r²SCAN gives sulfur at the oxygen position (SO) in bixbyite diindium trioxide (space group Ia-3) a metastable transition level ε(2+/+) measured from the VBM of 1.09 eV and a metastable transition level ε(+/0) measured from the VBM of 0.43 eV.

DD-RSH-CAM predicts that molybdenum at the technetium position (MoTc) in scheelite-type potassium tetraoxotechnetate(VII) (remark: further charges may be stable) has a transition level ε(+/0) measured from the VBM of 3.42 eV, a transition level ε(+/0) measured down from the CBM of 3.69 eV, a transition level ε(0/-) measured from the VBM of 3.97 eV and a transition level ε(0/-) measured down from the CBM of 3.14 eV.